With harmonic transition-state theory on rev-vdW-DF2, we obtain for the reaction SiH* → H* + Si* on Si-terminated HfSi(210) (axes b < c < a) (remark: this method missed its lab check on barriers) a log10 of the forward rate constant in s⁻¹ (200 °C) of 10.8, a log10 of the forward rate constant in s⁻¹ (300 °C) of 11.2, a log10 of the forward rate constant in s⁻¹ (400 °C) of 11.5 and a log10 of the backward rate constant in s⁻¹ (300 °C, per site at unit coverages) of 9.9.

With RPBE, we obtain for Σ5 (310)[001] symmetric tilt grain boundary of Cu3Au-type Al3Sc with substitutional Si on Al sites (0.95 solute atoms/nm²) (remark: not checked against measurements) a segregation energy from the same sort of site in bulk Al3Sc (negative if bound) (most stable site) of -0.50 eV.